{"formula": "GeH2·NH3·H2O", "sg": "P21", "xc": "the Bethe-Salpeter equation (on r2SCAN's bands)", "total oscillator strength per unit volume of the lowest-energy bright exciton [per nm³]": 5.76, "singlet–triplet exchange splitting of the lowest exciton [meV]": 212.8, "oscillator strength of the first bright exciton along its strongest polarization direction [per nm³]": 17.3, "BSE-calculated electron–hole binding energy of the lowest-lying spin-singlet exciton [eV]": 1.066}
{"formula": "rock-salt LiCl", "sg": "Fm-3m", "xc": "the Bethe-Salpeter equation (on r2SCAN's bands)", "total oscillator strength per unit volume of the lowest-energy bright exciton [per nm³]": 41.79, "singlet–triplet exchange splitting of the lowest exciton [meV]": 232.3, "BSE-calculated electron–hole binding energy of the lowest-lying spin-singlet exciton [eV]": 1.061, "first bright exciton energy above S1 [meV]": 0.000}
{"formula": "KMgHF2", "sg": "Pmma", "xc": "the Bethe-Salpeter equation (on r2SCAN's bands)", "total oscillator strength per unit volume of the lowest-energy bright exciton [per nm³]": 5.78, "singlet–triplet exchange splitting of the lowest exciton [meV]": 665.9, "oscillator strength of the first bright exciton along its strongest polarization direction [per nm³]": 17.3, "BSE-calculated electron–hole binding energy of the lowest-lying spin-singlet exciton [eV]": 1.288, "first bright exciton energy above S1 [meV]": 0.000}
{"formula": "Na4WO5", "sg": "P-1", "xc": "the Bethe-Salpeter equation (on r2SCAN's bands)", "total oscillator strength per unit volume of the lowest-energy bright exciton [per nm³]": 0.28, "singlet–triplet exchange splitting of the lowest exciton [meV]": 353.4, "oscillator strength of the first bright exciton along its strongest polarization direction [per nm³]": 0.8, "BSE-calculated electron–hole binding energy of the lowest-lying spin-singlet exciton [eV]": 2.091, "first bright exciton energy above S1 [meV]": 436, "energy spacing from the lowest singlet exciton (S1) to the first nondark one [meV]": 255}
{"formula": "hexagonal Y2O2S", "sg": "P-3m1", "xc": "the Bethe-Salpeter equation (on r2SCAN's bands)", "total oscillator strength per unit volume of the lowest-energy bright exciton [per nm³]": 0.19, "oscillator strength of the first bright exciton along its strongest polarization direction [per nm³]": 0.3, "BSE-calculated electron–hole binding energy of the lowest-lying spin-singlet exciton [eV]": 0.326, "energy spacing from the lowest singlet (S1) to the first bright excitonic state [meV]": 0.000}
{"formula": "Ba2P2TeO9", "sg": "No. 2", "xc": "the Bethe-Salpeter equation (on r2SCAN's bands)", "total oscillator strength per unit volume of the lowest-energy bright exciton [per nm³]": 0.32, "singlet–triplet exchange splitting of the lowest exciton [meV]": 555.8, "oscillator strength of the first bright exciton along its strongest polarization direction [per nm³]": 1.0, "BSE-calculated electron–hole binding energy of the lowest-lying spin-singlet exciton [eV]": 0.945, "first bright exciton energy above S1 [meV]": 32, "energy spacing from the lowest singlet exciton (S1) to the first nondark one [meV]": 32}
{"formula": "CdF2·2H2O", "sg": "No. 12", "xc": "the Bethe-Salpeter equation (on r2SCAN's bands)", "total oscillator strength per unit volume of the lowest-energy bright exciton [per nm³]": 0.67, "singlet–triplet exchange splitting of the lowest exciton [meV]": 199.4, "oscillator strength of the first bright exciton along its strongest polarization direction [per nm³]": 2.0, "BSE-calculated electron–hole binding energy of the lowest-lying spin-singlet exciton [eV]": 1.170, "first bright exciton energy above S1 [meV]": 0.000, "energy spacing from the lowest singlet exciton (S1) to the first nondark one [meV]": 0.000}
{"formula": "CePbBa2O6", "sg": "No. 148", "xc": "the Bethe-Salpeter equation (on r2SCAN's bands)", "total oscillator strength per unit volume of the lowest-energy bright exciton [per nm³]": 0.16, "singlet–triplet exchange splitting of the lowest exciton [meV]": 155.5, "oscillator strength of the first bright exciton along its strongest polarization direction [per nm³]": 0.5, "BSE-calculated electron–hole binding energy of the lowest-lying spin-singlet exciton [eV]": 0.729, "first bright exciton energy above S1 [meV]": 437}
{"formula": "muriate of potash (KCl)", "xc": "the Bethe-Salpeter equation (on r2SCAN's bands)", "total oscillator strength per unit volume of the lowest-energy bright exciton [per nm³]": 9.86, "singlet–triplet exchange splitting of the lowest exciton [meV]": 163.5, "BSE-calculated electron–hole binding energy of the lowest-lying spin-singlet exciton [eV]": 1.190, "first bright exciton energy above S1 [meV]": 0.000, "measured": "exciton binding energy = 900 meV (Frenkel exciton)"}
{"formula": "dirubidium chromate (Rb2CrO4)", "sg": "No. 62", "xc": "the Bethe-Salpeter equation (on r2SCAN's bands)", "total oscillator strength per unit volume of the lowest-energy bright exciton [per nm³]": 0.10, "singlet–triplet exchange splitting of the lowest exciton [meV]": 438.8, "oscillator strength of the first bright exciton along its strongest polarization direction [per nm³]": 0.3, "BSE-calculated electron–hole binding energy of the lowest-lying spin-singlet exciton [eV]": 3.162, "first bright exciton energy above S1 [meV]": 468, "energy spacing from the lowest singlet exciton (S1) to the first nondark one [meV]": 447}
{"formula": "LiTl2ScCl6", "sg": "Fm-3m", "xc": "the Bethe-Salpeter equation (on r2SCAN's bands)", "total oscillator strength per unit volume of the lowest-energy bright exciton [per nm³]": 2.09, "singlet–triplet exchange splitting of the lowest exciton [meV]": 117.3, "oscillator strength of the first bright exciton along its strongest polarization direction [per nm³]": 2.1, "BSE-calculated electron–hole binding energy of the lowest-lying spin-singlet exciton [eV]": 1.258, "first bright exciton energy above S1 [meV]": 363}
{"formula": "InSbBr6", "sg": "No. 5", "xc": "the Bethe-Salpeter equation (on r2SCAN's bands)", "total oscillator strength per unit volume of the lowest-energy bright exciton [per nm³]": 0.30, "singlet–triplet exchange splitting of the lowest exciton [meV]": 254.5, "oscillator strength of the first bright exciton along its strongest polarization direction [per nm³]": 0.9, "BSE-calculated electron–hole binding energy of the lowest-lying spin-singlet exciton [eV]": 0.816, "first bright exciton energy above S1 [meV]": 397, "energy spacing from the lowest singlet exciton (S1) to the first nondark one [meV]": 0.000}
{"formula": "SrPF6Cl", "sg": "No. 62", "xc": "the Bethe-Salpeter equation (on r2SCAN's bands)", "total oscillator strength per unit volume of the lowest-energy bright exciton [per nm³]": 0.27, "singlet–triplet exchange splitting of the lowest exciton [meV]": 88.0, "oscillator strength of the first bright exciton along its strongest polarization direction [per nm³]": 0.8, "BSE-calculated electron–hole binding energy of the lowest-lying spin-singlet exciton [eV]": 1.165, "first bright exciton energy above S1 [meV]": 0.000, "energy spacing from the lowest singlet exciton (S1) to the first nondark one [meV]": 0.000}
{"formula": "diniobium pentoxide (Nb2O5)", "sg": "No. 5", "xc": "the Bethe-Salpeter equation (on r2SCAN's bands)", "total oscillator strength per unit volume of the lowest-energy bright exciton [per nm³]": 0.52, "singlet–triplet exchange splitting of the lowest exciton [meV]": 69.4, "oscillator strength of the first bright exciton along its strongest polarization direction [per nm³]": 1.5, "BSE-calculated electron–hole binding energy of the lowest-lying spin-singlet exciton [eV]": 0.378, "first bright exciton energy above S1 [meV]": 0.000, "energy spacing from the lowest singlet exciton (S1) to the first nondark one [meV]": 0.000}
{"formula": "cesium hexafluorovanadate(V) (CsVF6)", "sg": "No. 166", "xc": "the Bethe-Salpeter equation (on r2SCAN's bands)", "total oscillator strength per unit volume of the lowest-energy bright exciton [per nm³]": 0.88, "singlet–triplet exchange splitting of the lowest exciton [meV]": 414.5, "BSE-calculated electron–hole binding energy of the lowest-lying spin-singlet exciton [eV]": 3.827, "first bright exciton energy above S1 [meV]": 1331}
{"formula": "burnt lime (CaO)", "xc": "the Bethe-Salpeter equation (on r2SCAN's bands)", "total oscillator strength per unit volume of the lowest-energy bright exciton [per nm³]": 7.84, "singlet–triplet exchange splitting of the lowest exciton [meV]": 50.5, "oscillator strength of the first bright exciton along its strongest polarization direction [per nm³]": 7.8, "BSE-calculated electron–hole binding energy of the lowest-lying spin-singlet exciton [eV]": 0.586, "first bright exciton energy above S1 [meV]": 9}